DFT results

Crystal; Case; Functional; Remark; Result
amorphous In2O3; O atom (bonded to 4 In at 2.09 to 2.38 Å), defect-free, quenched sample 6; HSE06 on r2SCAN geometries; "such values missed their lab check; a learned potential made the glass"; ¹⁷O quadrupolar coupling constant C_Q 2.78 MHz
a-InGaO (In:Ga = 1:2); "O atom (bonded to 1 In and 2 Ga; 3.15 Å from the defect) at interstitial H (charge +1; as a hydroxyl; nearest metals Ga at 2.4 Å, Ga at 2.5 Å, In at 2.5 Å, Ga at 2.6 Å and In at 2.8 Å)"; HSE06 on r2SCAN geometries; "such values missed their lab check; a learned potential made the glass"; ¹⁷O quadrupolar coupling constant C_Q 5.93 MHz
a-GaZnO (Ga:Zn = 1:2); "O atom (bonded to 1 Ga and 3 Zn; 2.76 Å from the defect) at interstitial H (charge +1; as a hydroxyl; nearest metals Ga at 2.4 Å, Zn at 2.5 Å, Zn at 2.6 Å, Zn at 2.8 Å and Ga at 2.9 Å)"; DFT-r2SCAN; "such values missed their lab check; a learned potential made the glass; includes a lasting rearrangement of the glass"; "¹⁷O quadrupolar coupling constant C_Q -3.19 MHz; quadrupolar asymmetry 0.17"
amorphous In-Ga-Zn oxide (In:Ga:Zn = 10:1:1); "O atom (neighbours In at 2.05 Å (which has 5 O), In at 2.07 Å (6 O), In at 2.13 Å (6 O); 3.35 Å from the defect) at an O vacancy holding one H (charge +1; as H on metal; the missing O was bonded to 2 In and 1 Ga; nearest metals Ga at 2.0 Å, In at 2.3 Å, In at 2.7 Å, Zn at 3.7 Å and Ga at 3.8 Å)"; LAK on r2SCAN geometries; "such values missed their lab check; a learned potential made the glass"; "¹⁷O quadrupolar coupling constant C_Q 5.35 MHz; quadrupolar asymmetry 0.47"
In-Ga-Zn oxide (amorphous, 2:1:2 metal atomic ratio); "O atom (bonded to 3 In and 1 Ga; 3.62 Å from the defect) at an O vacancy (charge +2; the missing O was bonded to 2 In and 1 Ga; nearest metals Ga at 2.0 Å, In at 2.2 Å, In at 2.5 Å, Ga at 3.3 Å and Zn at 3.6 Å)"; DFT-r2SCAN; "such values missed their lab check; a learned potential made the glass; includes a lasting rearrangement of the glass"; "¹⁷O quadrupolar coupling constant C_Q 2.49 MHz; quadrupolar asymmetry 0.85"
amorphous Ga-Zn oxide (Ga:Zn = 1:1); "O atom (bonded to 3 Zn; 2.51 Å from the defect) at an O vacancy with one H 2.2 Å away (charge -1; as H on metal; the missing O was bonded to 1 Ga and 3 Zn; the metals nearest to the vacant site are Ga at 1.5 Å, Zn at 1.7 Å, Zn at 1.8 Å, Zn at 2.0 Å and Ga at 3.3 Å)"; LAK on r2SCAN geometries; "such values missed their lab check; a learned potential made the glass; metals trap two of the electrons"; ¹⁷O quadrupolar coupling constant C_Q 3.82 MHz
a-InGaO (In:Ga = 2:1); "O atom (bonded to 3 In and 1 Ga; to 2 In and 1 Ga without the defect; 2.90 Å from the defect) at an O vacancy holding one H (charge +1; as H on metal; the missing O was bonded to 2 In and 2 Ga; nearest metals Ga at 1.8 Å, Ga at 2.6 Å, In at 2.7 Å, Ga at 3.5 Å and Ga at 3.5 Å)"; LAK on r2SCAN geometries; "such values missed their lab check; a learned potential made the glass; includes a lasting rearrangement of the glass"; ¹⁷O quadrupolar coupling constant C_Q 2.38 MHz
In-Ga-Zn oxide (amorphous, 5:1:6 metal atomic ratio); "O atom (bonded to 2 In and 2 Zn; 3.11 Å from the defect) at an O vacancy holding one H (charge +1; as H on metal; the missing O was bonded to 1 In and 2 Zn; nearest metals Zn at 1.9 Å, Zn at 2.0 Å, In at 2.3 Å, Zn at 2.8 Å and Zn at 3.1 Å)"; DFT-r2SCAN; "such values missed their lab check; a learned potential made the glass; includes a lasting rearrangement of the glass"; "¹⁷O quadrupolar coupling constant C_Q 2.02 MHz; quadrupolar asymmetry 0.86"